Simulation summary

Q: What does DFT-HSE06 give for a Ga dangling bond (backed by three As) near the interface of Al2O3 on In0.5Ga0.5As(110) (1.1 Å into the In0.5Ga0.5As from interface 1, the upper (110) face of In0.5Ga0.5As against Al2O3) (remark: one site in one model; one charge is only metastable; this method failed its lab check on Si and SiC)?
A: The (+1/0) charge transition level above the VBM of In$_{0.5}$Ga$_{0.5}$As is 1.02 eV, the depth of the (+1/0) level below the In$_{0.5}$Ga$_{0.5}$As conduction band minimum is -0.50 eV, the E(+1/0) − E$_{V}$, with E$_{V}$ of amorphous Al$_{2}$O$_{3}$ is 5.12 eV and the E$_{C}$ − E$_{t}$ (+1/0, a-Al$_{2}$O$_{3}$) is 0.32 eV.